[PBEsol] HfTiSi2 (space group Pmc21), (010) surface, 15.3 Å film: density of states within about 0.2 eV of the Fermi level = 0.602 states/eV per atom
[PBEsol] Fe-Co-Cu compound Fe₂CoCu (space group No. 47): density of states within about 0.2 eV of the Fermi level = 0.918 states/eV per atom, mean Fermi velocity = 2.956 10⁵ m/s, spin polarisation near the Fermi level = -62.15 %, largest spin moment on one atom = 2.601 μB
[PBEsol] (010)-oriented CoPtGeSi surface (space group No. 26), 12.1-Å-thick slab: density of states within about 0.2 eV of the Fermi level = 0.353 states/eV per atom
[PBEsol] SbAs (space group No. 160): density of states within about 0.2 eV of the Fermi level = 0.073 states/eV per atom
[LDA] ordered NiGe₀.₅Si₀.₅ (space group No. 26): density of states within about 0.2 eV of the Fermi level = 0.274 states/eV per atom
[r²SCAN] Ti-Mo compound TiMo (space group No. 65): density of states within about 0.2 eV of the Fermi level = 1.118 states/eV per atom, mean Fermi velocity = 4.593 10⁵ m/s
[WC] (100)-oriented ordered TiSi₀.₅Ge₀.₅ surface (space group No. 12), 6.5-Å-thick slab: density of states within about 0.2 eV of the Fermi level = 0.666 states/eV per atom
[PBE] Ni-Ag compound NiAg₃ (space group No. 221) (remark: doubtful): density of states within about 0.2 eV of the Fermi level = 0.564 states/eV per atom
[vdW-DF-cx] CoNiAl2 (space group P21), (001) surface, 18.3 Å film: density of states within about 0.2 eV of the Fermi level = 0.706 states/eV per atom
[PBE+D3(BJ)] Sn₂TeS₂Se (space group No. 8), freestanding sheet, 1L: density of states within about 0.2 eV of the Fermi level = 0.198 states/eV per atom
[LDA] Na-Pb compound Na₃Pb₂ (space group No. 12), (110)-oriented surface, 5.1-Å-thick slab (remark: doubtful): density of states within about 0.2 eV of the Fermi level = 0.446 states/eV per atom
[PBE+D3(BJ)] BiTaSe₄ (bismuth tantalum selenide) (space group No. 8): density of states within about 0.2 eV of the Fermi level = 0.346 states/eV per atom
[PBE] (100)-oriented MnP-type NiGe surface, 5.4-Å-thick slab: density of states within about 0.2 eV of the Fermi level = 0.646 states/eV per atom
[optB88-vdW] (001)-oriented MnP-type PdGe surface (space group No. 62), 9.3-Å-thick slab: density of states within about 0.2 eV of the Fermi level = 0.492 states/eV per atom
[PBE+D3] Au-Ag compound Au₄Ag (space group No. 12): density of states within about 0.2 eV of the Fermi level = 0.273 states/eV per atom
[WC] Mo-Cr compound Mo₂Cr (space group No. 139), (110)-oriented surface, 10.9-Å-thick slab (remark: doubtful): density of states within about 0.2 eV of the Fermi level = 0.887 states/eV per atom
[revPBE] (001)-oriented Ni surface (space group No. 225), 6.9-Å-thick slab: density of states within about 0.2 eV of the Fermi level = 1.754 states/eV per atom, spin polarisation near the Fermi level = -82.67 %, largest spin moment on one atom = 0.761 μB
[LDA] InSbTe3 (space group R3m), sheet, 2 layers (remark: doubtful): density of states within about 0.2 eV of the Fermi level = 0.120 states/eV per atom
[PBEsol] L12 Fe₃Ni: density of states within about 0.2 eV of the Fermi level = 1.257 states/eV per atom, spin polarisation near the Fermi level = -50.20 %, largest spin moment on one atom = 2.548 μB
[r²SCAN] HfZrTi₄N₆ (hafnium zirconium titanium nitride) (space group No. 12), (100)-oriented surface, 4.6-Å-thick slab: density of states within about 0.2 eV of the Fermi level = 0.460 states/eV per atom
[PBEsol] (111)-oriented face-centered cubic Pd surface, 4.5-Å-thick slab (remark: doubtful): density of states within about 0.2 eV of the Fermi level = 2.433 states/eV per atom
[PBE] (111)-oriented L12 NbCo₃ surface, 6.2-Å-thick slab: density of states within about 0.2 eV of the Fermi level = 1.735 states/eV per atom
[PBE] Au-Cu compound Au₄Cu (space group No. 166), (101̄1)-oriented surface, 7.6-Å-thick slab: density of states within about 0.2 eV of the Fermi level = 0.326 states/eV per atom
[PBEsol] Pd-Ag compound PdAg₃ (space group No. 139): density of states within about 0.2 eV of the Fermi level = 0.297 states/eV per atom, mean Fermi velocity = 9.831 10⁵ m/s